Simulation summary

## cubic Y₂O₃ (space group Ia3̄, no. 206), nitrogen–silicon complex (N_O–Si_Y), charge +3, spin 1/2, on the Y site with 6 O at a mean 2.28 Å, about C1 symmetry, nucleus: N with 1 O at 1.38 Å, 1 Si at 1.81 Å and 1 Y at 2.48 Å, part of the defect and with the most spin
r²SCAN on HSE06 geometries results
¹⁴N nuclear quadrupole coupling constant: -5.49 MHz
integrated spin magnetization in the atom's Voronoi volume: 0.726 electrons